{"formula": "InGaZnO4 (indium gallium zinc oxide)", "sg": "P2/m, No. 10", "case": "vacant Ga site, Ga and Zn ordered in rows, charge 0, spin 1/2, about C1 symmetry, nucleus: Ga with 4 O at 1.78 to 1.89 Å, 4.01 Å from the atom with the most spin", "xc": "DD-PBE0 on HSE06 geometries", "remark": "the state is in doubt", "nuclear quadrupole coupling constant (NQCC) of gallium-69 [MHz]": -24.1, "Voronoi atomic spin population ρ [electrons]": 0.000}
{"formula": "initially bare Al(110), after adsorbing 4.4 Cl per nm²", "case": "reaction Cl(g) → Cl(surface), 0.90 nm² cell", "xc": "RPBE//r²SCAN+rVV10", "remark": "r2SCAN+rVV10 missed its lab check", "average ΔE of reaction over the coverage range from zero to the present coverage [eV]": -3.35}
{"formula": "adsorbed CH3NH2 on W(110)", "xc": "detailed balance with unit sticking on optB88-vdW//rev-vdW-DF2", "remark": "the same calculation in rev-vdW-DF2 missed its lab check on binding energies", "log10 of the rate constant for desorption in s⁻¹ at 200 °C": 2.6, "log10 of the rate constant for desorption in s⁻¹ at 300 °C": 5.0, "log10 of the rate constant for desorption in s⁻¹ at 400 °C": 6.6}
{"formula": "θ-tantalum(III) nitride", "sg": "P-6m2, No. 187", "xc": "GGA-PBEsol", "remark": "not checked against measurements", "ballistic-limit conductance per cross-sectional area, current crossing the (0001) plane [×10¹⁵ S/m²]": 0.0317, "ballistic-limit conductance per cross-sectional area, current crossing the (10-10) plane [×10¹⁵ S/m²]": 0.0457, "ballistic-limit conductance per cross-sectional area, current crossing the (11-20) plane [×10¹⁵ S/m²]": 0.0458, "ballistic-limit conductance per cross-sectional area, current crossing the (10-11) plane [×10¹⁵ S/m²]": 0.0408, "ballistic conductance per area, mean over all planes [×10¹⁵ S/m²]": 0.0417}
{"formula": "clean TiN(100) surface", "case": "pinacolborane adsorbed, 1.16 nm² cell, gas at 10 Pa", "xc": "transition-state theory on r²SCAN+rVV10", "remark": "not checked against measurements", "log10 of the equilibrium fractional coverage by the intact molecule at 250 °C, ignoring reactions": 0.0}
{"formula": "electron-impact dissociative attachment of NH2 gas forming NH and H⁻", "xc": "r²SCAN-D4//ωB97X-D3(BJ)", "remark": "not checked against measurements", "thermodynamic energy threshold E_thr at 0 K [eV]": 3.28}
{"formula": "Si(100)-(2×1), with one H on each dimer atom", "case": "reaction HfI4 → HfI3* + I* (opening one of the surface's Si-Si bonds), 1.18 nm² cell", "xc": "rev-vdW-DF2//r²SCAN+rVV10", "remark": "not checked against measurements", "adsorbed-product state energy with respect to the isolated reactants [eV]": 1.60}
{"formula": "an isolated pair of neutral Mg and Sb atoms", "case": "lowest electronic state found, classical scattering by the repulsive part of the potential, by centre-of-mass energy", "xc": "scalar-relativistic LDA", "remark": "not checked against measurements", "transport cross section at 100 eV [Å²]": 3.75, "transport cross section at 300 eV [Å²]": 2.26, "transport cross section at 1000 eV [Å²]": 1.13}
{"formula": "hydroxylated (101) face of α-cristobalite (SiO2) bearing 4.9 Q³ silanols per nm²", "case": "etch step (*O)2SiF2 + H2O(g) + H2O(g) → (*O)SiF2(OH) + *OH + H2O(g) (H2O breaking the Si-O back bond, with a second H2O as the proton's relay; once the site has reacted with 1 HF), 1.63 nm² cell", "xc": "r²SCAN+rVV10", "remark": "the saddle covers only a later part of the step; the saddle covers only part of the step", "outward dipole moment of the cell at the TS relative to the unreacted surface [e Å]": 0.25}
{"formula": "(Ca, H) co-doped anatase TiO2 (1 Ca_Ti + 2 H_i in 16 f.u.)", "case": "lowest arrangement found, stress-free", "xc": "HSE06 on r²SCAN+rVV10 geometries", "remark": "the same calculation in r2SCAN+rVV10 missed its lab check; the rutile cell can't hold a distortion that may lower it; these methods wrongly put other TiO2 phases below rutile", "energy relative to rutile [meV per formula unit]": -82.3}
{"formula": "Cs + Hg system (two neutral atoms in free space)", "case": "lowest electronic state found, classical scattering by the repulsive part of the potential, Hg striking Cs at rest, by laboratory energy", "xc": "scalar-relativistic r²SCAN", "remark": "not checked against measurements", "nuclear stopping cross section at 251 eV [eV Å²]": 738, "nuclear stopping cross section at 753 eV [eV Å²]": 1440, "nuclear stopping cross section at 2509 eV [eV Å²]": 2810, "nuclear stopping cross section at 7528 eV [eV Å²]": 4700}
{"formula": "gas-phase reaction [SnCl4]2 → 2 SnCl4", "xc": "CCSD(T)//PBE0-D3(BJ)", "remark": "the dimer is a loose pair", "reaction enthalpy for dissociation at 298 K [kJ/mol]": 12.5}
{"formula": "OH* → H* + O* on Ni-terminated δ-Ni2Si(100) (b < a < c setting)", "xc": "rev-vdW-DF2", "r(O···H) of the scissile bond in the transition structure [angstrom]": 1.45, "magnitude of the TS imaginary frequency with the slab atoms held fixed [cm⁻¹]": 1423, "q_Bader(ads) at the TS [e]": -1.13, "ZPE correction to the forward barrier [eV]": -0.20}
{"formula": "gas-phase reaction e + SbFBr2 → SbFBr + Br⁺ + 2e", "xc": "B2GP-PLYP-D3(BJ)//ωB97X-D3(BJ)", "remark": "not checked against measurements", "thermodynamic energy threshold E_thr at 0 K [eV]": 14.54}
{"formula": "Ti + Pt system (two neutral atoms in free space)", "case": "lowest electronic state found, relative to the separate atoms", "xc": "scalar-relativistic Hartree-Fock", "remark": "not checked against measurements", "interaction energy at a separation of 0.3 Å [eV]": 9624.1, "interaction energy at a separation of 0.35 Å [eV]": 6441.5, "interaction energy at a separation of 0.4 Å [eV]": 4410.9, "interaction energy at a separation of 0.45 Å [eV]": 3097.7, "interaction energy at a separation of 0.5 Å [eV]": 2236.4, "interaction energy at a separation of 0.6 Å [eV]": 1240.2}
{"formula": "amorphous mixed oxide of indium, gallium and zinc in the atomic proportions 1:1:4", "case": "Zn atom (bonded to 4 O; 2.68 Å from the defect) at interstitial H (charge -1; as H on metal; nearest metals Zn at 1.7 Å, Zn at 1.8 Å, Zn at 2.2 Å, Zn at 2.7 Å and Zn at 2.9 Å)", "xc": "r²SCAN", "remark": "not checked against measurements; a learned potential made the glass; usually not the lowest form at this charge; without the cell's charged background, about 0.2 eV higher per unit of positive charge; with the core hole its sign may differ", "ΔE_B(Zn 1s, initial state) with respect to the pristine-film Zn average [eV]": 0.22, "initial-state Zn 1s core-level binding energy shift relative to the same atom in the defect-free structure [eV]": -0.06}
{"formula": "CH3CHCH(a) → CH2CHCH(a) + H(a) on the Si-terminated (111) face of TiSi2, Strukturbericht C54", "xc": "rev-vdW-DF2", "remark": "not checked against measurements", "reaction energy at infinite separation of the adsorbed species [eV]": 0.12}
{"formula": "Ru (0001), bare", "case": "reaction HfI4 → HfI3* + I* at a full inhibitor layer of (dimethylamino)trimethylsilane (bound by SiMe3(NMe2) → SiC5H14N* + ½ H2; 1.9 per nm²), 1.57 nm² cell, gas at 10 Pa", "xc": "transition-state theory on r²SCAN+rVV10", "remark": "not checked against measurements; from a constrained structure, not a true saddle; other bonds change too; the inhibitors move aside, over an unknown barrier; the top may be a constrained point on the way into the layer; with estimated vibrations", "log10 of net reaction events per site per second at 150 °C, disregarding competing reactions": 3.8, "log10 of net reaction events per site per second at 250 °C, disregarding competing reactions": 3.3, "log10 of net reaction events per site per second at 350 °C, disregarding competing reactions": 2.7}
{"formula": "two-Si-backed N dangling-bond trap near Si3N4 on polar-face Al0.25Ga0.75N", "case": "3.3 Å into the amorphous Si3N4 from interface 2, the N face, (000-1), of Al0.25Ga0.75N against Si3N4, total charge 0, reaction: N• + H2 → N-H + H", "xc": "HISS", "remark": "one path at one site in one model; the released atom ends up bonded, not free; an end point may not be fully relaxed; the reactants have a lower arrangement; not checked against measurements", "E_IS relative to neutral DB + H2(g) [eV]": 0.49}
{"formula": "gas-phase dissociative ionization e⁻ + IrMeF2 → IrF2⁺ + CH3 + 2 e⁻", "xc": "CCSD(T)//ωB97X-D3(BJ)", "remark": "not checked against measurements", "thermodynamic energy threshold E_thr at 0 K [eV]": 13.07}
{"formula": "Zr + Pt system (two neutral atoms in free space)", "case": "lowest electronic state found, relative to the separate atoms", "xc": "scalar-relativistic r²SCAN", "remark": "not checked against measurements; r2SCAN's free Zr atom has a configuration that isn't the lowest in CCSD(T); lacks spin-orbit coupling, which matters here", "interaction energy at a separation of 1.1 Å [eV]": 144.9, "interaction energy at a separation of 1.2 Å [eV]": 88.38, "interaction energy at a separation of 1.3 Å [eV]": 53.44, "interaction energy at a separation of 1.4 Å [eV]": 31.30, "interaction energy at a separation of 1.5 Å [eV]": 17.05, "interaction energy at a separation of 1.6 Å [eV]": 8.041}
{"formula": "centrosymmetric orthorhombic (Pbcn) Hf0.5Zr0.5O2 with In dopants on 3.12% and Ta dopants on 3.12% of the metal sites", "case": "stress-free, one quasi-random Hf15Zr15InTaO64 cell", "xc": "HSE06 on r²SCAN+rVV10 geometries", "remark": "not checked against measurements", "highest occupied state relative to that of the ferroelectric Pca2_1 phase (anion alignment) [eV]": -0.37, "ΔE_CBM vs polar Pca21 phase (anion alignment) [eV]": 0.18}
{"formula": "amorphous mixed oxide of indium, gallium and zinc in the atomic proportions 1:3:6", "case": "O atom (bonded to 2 Ga and 2 Zn; 2.79 Å from the defect) at interstitial H (charge +1; as a hydroxyl; nearest metals Ga at 2.3 Å, Zn at 2.5 Å, In at 2.6 Å, In at 2.9 Å and Ga at 2.9 Å)", "xc": "LAK on r²SCAN geometries", "remark": "such values missed their lab check; a learned potential made the glass", "¹⁷O quadrupolar coupling constant C_Q [MHz]": 2.78}
{"formula": "dissociation of adsorbed CH3CHC(O)CHCHC into adsorbed CH2CHC(O)CHCHC and H on Rh(211)", "xc": "harmonic transition-state theory on RPBE//rev-vdW-DF2", "log10 of the forward rate coefficient in s⁻¹ at 200 °C": 8.8, "log10 of the forward rate coefficient in s⁻¹ at 300 °C": 9.4, "log10 of the forward rate coefficient in s⁻¹ at 400 °C": 9.9, "log10(k_rev/s⁻¹) at 300 °C, per site at unit coverages": 8.0}
{"formula": "N + Xe system (two neutral atoms in free space)", "case": "lowest electronic state found, head-on collision, by centre-of-mass energy", "xc": "scalar-relativistic ωB97M-V", "remark": "not checked against measurements", "internuclear separation at closest approach for E = 1 eV [angstrom]": 2.341, "internuclear separation at closest approach for E = 3 eV [angstrom]": 1.763, "internuclear separation at closest approach for E = 10 eV [angstrom]": 1.433, "internuclear separation at closest approach for E = 30 eV [angstrom]": 1.195, "internuclear separation at closest approach for E = 100 eV [angstrom]": 0.934, "internuclear separation at closest approach for E = 300 eV [angstrom]": 0.682}
{"formula": "protonic defect bonded to O at the (100) 180° domain wall of ferroelectric orthorhombic ZrO2 (space group Pca2₁)", "case": "with the tetragonal pattern reversed and the polar layers in register, charge +1, defect at (0.25, 0.75, 0.25) of the non-polar parent's cell, 3-fold O site, one defect per 51 Å² of wall, wall moving with oxygen crossing the cation plane", "xc": "HSE06 on r²SCAN+rVV10 geometries", "remark": "not checked against measurements", "pristine-wall migration barrier for the same area of wall [eV]": 0.079}
{"formula": "wurtzite AlN with Zn on 16.7% of the cation sites and Hf on 16.7% of the cation sites", "case": "(0001) film at -3% biaxial strain, one quasi-random Al32Zn8Hf8N48 cell", "xc": "r²SCAN+rVV10", "theoretical density [g/cm3]": 5.528, "effective polar-mode frequency perpendicular to the c-axis [cm⁻¹]": 616, "effective polar phonon frequency for E ∥ c [cm⁻¹]": 532}
{"formula": "Langmuir–Hinshelwood reaction AlCl2* + Ti(N(CH3)2)2Cl2* → AlCl3* + Ti(N(CH3)2)2Cl* on the Al-terminated (110) facet of γ-phase TiAl", "xc": "harmonic transition-state theory on r²SCAN+rVV10//rev-vdW-DF2", "remark": "the same calculation in rev-vdW-DF2 missed its lab check on barriers; the slab's lower magnetic state isn't used", "log10 of the forward rate constant in s⁻¹ at 200 °C, per site at unit coverages": 7.3, "log10 of the forward rate constant in s⁻¹ at 300 °C, per site at unit coverages": 8.2, "log10 of the forward rate constant in s⁻¹ at 400 °C, per site at unit coverages": 8.9, "log10(k_rev/s⁻¹) at 300 °C, per site at unit coverages": 7.4}
{"formula": "gaseous RuH(SiHCl2)(C6H6)", "xc": "ωB97X-D3(BJ)", "μ_tot [D]": 4.27}
{"formula": "removal of SiH3 from gaseous As(SiH3)2 to leave As(SiH3)", "xc": "r²SCAN-D4//ωB97X-D3(BJ)", "remark": "not checked against measurements", "bond dissociation energy at 0 K [eV]": 2.59}
{"formula": "AlN (aluminium nitride)", "case": "vacancy–H complex (Va_Al–H_i), charge 0, spin 1, about Cs symmetry, nucleus: N with 3 Al at 1.87 to 1.89 Å, with the most spin, mean of 2 alike", "xc": "HSE", "a_iso(¹⁴N) [MHz]": 14.1, "¹⁴N dipolar HFCC A_dip (A∥ = A_iso + 2A_dip) [MHz]": 17.4, "¹⁴N quadrupole coupling constant e²qQ/h [MHz]": 5.19, "quadrupole asymmetry parameter": 0.03, "Voronoi atomic spin population ρ [electrons]": 0.763, "site-projected net spin of s character (PAW sphere) [electrons]": 0.020}
{"formula": "Ti in place of one Ta atom 3.3 Å below the Si-terminated TaSi2(10-12) surface", "xc": "BEEF-vdW on rescaled rev-vdW-DF2 geometries", "remark": "the same calculation in rev-vdW-DF2 missed its lab check on pure metals", "Ti-for-Ta substitution energy vs. solid titanium and tantalum [eV]": -0.25, "energy change on moving the impurity to this site from an equivalent site 4.2 Å below the surface [eV]": -0.08}